First-principles data

* hexagonal sodium barium chloride (NaBa3Cl7) (space group P6_3): r2SCAN, of the electrons alone, at long wavelengths birefringence 0.019, refractive index 1.686
* NaGeBO4 (space group R3c): r2SCAN, of the electrons alone, at long wavelengths birefringence 0.010, refractive index 1.548
* monoclinic PbPd(CN)4 (space group P2/c): r2SCAN, of the electrons alone birefringence 0.252, refractive index 1.888
* hexagonal K4Po3 (space group P6_3mc): r2SCAN, of the electrons alone, at long wavelengths birefringence 0.348, refractive index 2.259